DFT results

[r2SCAN meta-GGA] Mg3MnNi8 (space group R3m, rhombohedral), (11-20) slab: work function φ = 4.1 eV
[HSE06 hybrid DFT] PdRu11O48 (space group C2, monoclinic): theoretical energy gap = 2.1 eV
[r2SCAN meta-GGA] Gd3FeO6 (space group Cmc2_1, orthorhombic), (110) slab: electron affinity E_ea calculated with a semilocal XC functional = 2.40 eV, semilocal IP = 4.95 eV
[r2SCAN meta-GGA] Sc11Ga20CrO48 (space group P1, triclinic): volume per atom = 11 Å³ per atom